Computed values

## bare Cu(111) versus methylated amorphous SiO2 (a model of SiOCH), with 2.8 Si-CH3 and 1.4 OH per nm², initial uptake of bis(ethylcyclopentadienyl)ruthenium after the inhibitor methanesulfonic acid (100 Pa; a layer with a one-molecule gap in each cell wherever it stays, which leaves SiOCH with none), precursor gas at 10 Pa
transition-state theory on optB88-vdW//r²SCAN+rVV10 (no better than guessing on published processes) results
remark: r2SCAN+rVV10 missed its lab check on sticking probabilities; first steps on ideal surfaces, not a film's selectivity; one patch of a glass that a learned potential made; the slab may have a lower form; this approach missed its lab check on selectivity; uptake on Cu(111) is rough; uptake on SiOCH may be too high
log10 of the ratio of the uptake rate on Cu(111) to that on SiOCH at 250 °C: 2.4